Computed values

With SOGGA, we obtain for NbS$_2$H (space group #160) an electron effective mass m* of 0.69 m0.
With WC, we obtain for WPtAl (space group #129) a DOS within ~0.2 eV of E$_F$ of 0.424 states/eV per atom.
With HSE06+BSE, we obtain for BaMgAg$_2$V$_2$O$_8$ (space group #147) an electron–hole binding energy of the lowest direct excitonic state of 1.228 eV, an energy of the lowest optically active exciton of 3.316 eV and a RI at 589 nm (incl. excitons) of 2.144.
Calculations on CsRbCaCl4 (space group I4mm) (-1.2% biaxial strain in the (001) plane) with hybrid DFT (HSE06) yield a calculated E$_g$ (direct) of 6.475 eV.
With DFT (PBEsol), we obtain for YNi$_6$P$_4$ (space group #187) a C33 of 309.7 GPa, a C44 of 76.03 GPa, an isotropic Poisson ratio (VRH) of 0.326, a longitudinal wave speed c$_L$ in a polycrystal of 6.431 km/s, a polycrystalline shear wave velocity of 3.268 km/s and a Debye temperature Θ$_D$ from the average sound velocity of 476.6 K.
Calculations on Hf2ZrMoN4 (space group Pmmm) with DFT (r2SCAN) yield a mean atomic volume of 11 Å³/atom.
With DFT (r2SCAN), we obtain for SrSn$_4$Se$_2$S$_3$ (space group #44) (remark: doubtful) a hole eff. mass (directional harmonic avg.) of 0.113 m0.
Calculations on Ag$_2$Ga$_2$S$_3$Te (space group #5) (biaxially strained by +1.5% in the (010) plane, cell otherwise fixed) with OFR2 yield a calculated E$_g$ (direct) of 0.907 eV.
Calculations on Zr$_2$Si$_3$C$_5$ (space group #44) with DFT (r2SCAN) yield a Debye temperature Θ$_D$ from the average sound velocity of 628.2 K.
Calculations on CdInGaSe$_2$Te$_2$ (space group #5) (under 1 GPa) with hybrid DFT (HSE06) yield a mean atomic volume of 31 Å³/atom.
With DFT (r2SCAN), we obtain for CsKMg$_2$As$_2$ (space group #99) a density of 3.471 g/cc, a mean NN distance of 2.994 Å, an a-axis lattice constant of 4.582 Å, a c lattice constant of 8.439 Å and an average nearest-neighbor distance at the 4-coordinate As site of 2.717 Å.
With rVV10, we obtain for MgMoO4 (space group C2/c) an electron effective mass m* of 2.46 m0.